Computed values

Crystal	Symmetry	System	Method	Theoretical band gap [eV]
Fe6InSb	P4/mmm, #123	(001) plane strained biaxially by +1.2%	HSE12	0.00
Bi3SbS3	P21/m, #11	(100) plane strained biaxially by -2%	revM06	2.32